1. Ge2Sn3SiN8 (Pm), -1.5% biaxial strain in the (100) plane: r2SCAN volume 13.9 Å3/atom
2. BaCuSeF (P4/nmm): LDA calculated smallest direct gap 1.286 eV [experimental value: band gap 3.0 eV (P4/nmm, 298 K, bulk, undoped)]
3. ZrRe2O8 (P-3m1, No. 164): LDA formation energy per atom -2.19 eV per atom
4. AuTlTe2 (I-4m2): PBEsol+D4 calculated band gap Eg 0.00 eV